Calculated properties

At the r2SCAN + spin-orbit coupling level, K2CuFeCl6 (Fm-3m) shows a Fe orbital moment for magnetization along the c axis of 0.040 Bohr magnetons and an orbital moment per Fe atom (M ∥ a) of 0.038 Bohr magnetons.
At the r2SCAN + spin-orbit coupling level, tetragonal Ni9Mn2Sc (P4/mmm) shows a Mn orbital moment for magnetization along the c axis of 0.013 Bohr magnetons and an orbital moment per Mn atom (M ∥ a) of 0.012 Bohr magnetons.
At the r2SCAN + spin-orbit coupling level, Mn3SiN (Cmcm) shows a N orbital moment for magnetization along [1 −0.30 0] of -0.004 Bohr magnetons.
According to r2SCAN + spin-orbit coupling, tetragonal Fe5Ta4Hf (P4/mmm) has a Hf orbital moment for magnetization along the c axis of -0.035 Bohr magnetons and an orbital moment per Hf atom (M ∥ a) of -0.028 Bohr magnetons.